{"formula": "hexagonal La2O3", "sg": "P-3m1", "case": "Si on La's site next to Sr on La's site", "xc": "DFT-HSE06", "remark": "shallow levels aren't counted", "lowest stable q [e]": -2}
{"formula": "HfZrO4 (hafnium zirconium oxide)", "sg": "Pc, monoclinic", "case": "La_Hf-Al_Hf associate, an ordered alloy", "xc": "DFT-HSE06", "remark": "shallow levels aren't counted", "lowest stable q [e]": -2}